compound  case  method  remark  result
near-interface V_O–Cl defect in the o-HfO2(100)/a-SiO2 stack  at a depth of 0.3 Å in orthorhombic HfO2, measured from interface 1  HSE06  one site in one model; includes a wider rearrangement of the stack; this method missed its lab check  (+1/-1) charge transition level above the VBM of orthorhombic HfO2 4.40 eV
O vacancy near the interface of orthorhombic HfO2(100) on amorphous Al2O3  3.9 Å from interface 2 in a-Al2O3, coordinated by 3 Al  HISS  one site in one model; a nearby site is lower; a lower state of another sort isn't counted; includes a wider rearrangement of the stack; not converged with the cell's size; a lower structure may be missing; the same calculation in HSE06 missed its lab check  (+2/0) charge transition level above the VBM of orthorhombic HfO2 4.82 eV